When Bi2CaCoFe (I-4m2, no. 119) is calculated with PET-OMat-S (machine-learned potential), the frequency of the lowest Γ-point optical mode (negative values denote imaginary frequencies) is 55.93 cm-1.
We ran PET-OMat-S (machine-learned potential) on As2EuKNi2 (P-3m1, no. 164) and found that its frequency of the lowest Γ-point optical mode (negative values denote imaginary frequencies) is 65.27 cm-1.
We ran GFN1-xTB (tight binding) on wurtzite AsIn (P6_3mc, no. 186) (under +2.25% shear between [1-100] and [11-20]) and found that its frequency of the lowest Γ-point optical mode (negative values denote imaginary frequencies) is 13.10 cm-1.
We ran PET-OMat-S (machine-learned potential) on ordered InP0.25Sb0.75 (Amm2, no. 38) and found that its frequency of the lowest Γ-point optical mode (negative values denote imaginary frequencies) is 15.93 cm-1.
When ordered Mg0.5Hg0.5I2 (P-4m2, no. 115) (-1.5% (001) biaxial strain) is calculated with PBE+D3(BJ), the frequency of the lowest Γ-point optical mode (negative values denote imaginary frequencies) is 14.13 cm-1.
We ran PBEsol on Cd2SeS (P63mc) and found that its frequency of the lowest Γ-point optical mode (negative values denote imaginary frequencies) is 27.66 cm-1.
When 2H-Se2W (P6_3/mmc, no. 194) is calculated with PBE+D3(BJ), the frequency of the lowest Γ-point optical mode (negative values denote imaginary frequencies) is 26.55 cm-1, the direction-averaged optical dielectric constant is 13.08 and the long-wavelength index of refraction (isotropic average) is 3.617. Experiment gives Se2W (P63/mmc) a refractive index of 4.5 (at 589 nm, only one index listed).
We ran r2SCAN on a 2D sheet of NbTe2 and found that its frequency of the lowest Γ-point optical mode (negative values denote imaginary frequencies) is 105.6 cm-1.